Computed values

Formula & Symmetry & System & Theory & Remark & Result \\
\hline
InAl₂Sb₃ & I4̄m2 & - & PET-MAD-S 1.6+D3(BJ) (machine-learned potential) & - & polycrystalline shear modulus in the Voigt-Reuss-Hill approximation 23.84 GPa; modulus of elasticity (Hill average) 61.61 GPa; elastic stiffness c11 86.83 GPa; elastic stiffness c12 22.87 GPa; elastic stiffness c13 39.04 GPa; elastic stiffness c33 69.23 GPa \\
ordered Si₀.₅Ge₀.₅ & P3m1 & - & PBE & doubtful: the smearing may have much effect on the result & polycrystalline shear modulus in the Voigt-Reuss-Hill approximation 50.32 GPa; modulus of elasticity (Hill average) 123.2 GPa; elastic stiffness c11 146.4 GPa; elastic stiffness c12 48.56 GPa \\
CdO & F-43m & - & LDA & - & polycrystalline shear modulus in the Voigt-Reuss-Hill approximation 14.84 GPa; modulus of elasticity (Hill average) 42.67 GPa; elastic stiffness c11 122.0 GPa; elastic stiffness c12 110.3 GPa; elastic stiffness c44 27.18 GPa; ν_VRH 0.438 \\
Co₂Ni₃Si₁₀ & R3̄m & - & SevenNet-l3i5 (machine-learned potential) & - & polycrystalline shear modulus in the Voigt-Reuss-Hill approximation 27.89 GPa; modulus of elasticity (Hill average) 79.24 GPa; elastic stiffness c11 211.1 GPa; elastic stiffness c12 147.1 GPa; elastic stiffness c13 139.4 GPa; elastic stiffness c33 220.2 GPa \\
FeNbO₄ (iron orthoniobate) & Cmmm & - & PET-OMat-S (machine-learned potential) & not the ground state & polycrystalline shear modulus in the Voigt-Reuss-Hill approximation 78.10 GPa; modulus of elasticity (Hill average) 205.3 GPa; ν_VRH 0.314; longitudinal wave velocity of the polycrystalline aggregate 7.547 km s⁻¹; polycrystalline shear wave velocity 3.927 km s⁻¹; ΘD (elastic) 577.5 K \\
Ga₃P₂As & P3m1 & in the unit cell of In₃P₂As & PBE & doubtful & polycrystalline shear modulus in the Voigt-Reuss-Hill approximation 29.53 GPa; modulus of elasticity (Hill average) 57.38 GPa; elastic stiffness c11 58.03 GPa; elastic stiffness c12 -0.24 GPa; elastic stiffness c13 -3.60 GPa; elastic stiffness c33 61.70 GPa \\
CdSc₂Te₄ & I4̄ & - & SevenNet-l3i5 (machine-learned potential) & - & polycrystalline shear modulus in the Voigt-Reuss-Hill approximation 7.95 GPa; modulus of elasticity (Hill average) 21.18 GPa; elastic stiffness c11 27.71 GPa; elastic stiffness c12 17.68 GPa; elastic stiffness c13 17.58 GPa; elastic stiffness c33 28.21 GPa \\
Ta3Si3C5 & Cm & - & PET-OMat-S (machine-learned potential) & - & polycrystalline shear modulus in the Voigt-Reuss-Hill approximation 119.5 GPa; modulus of elasticity (Hill average) 303.6 GPa \\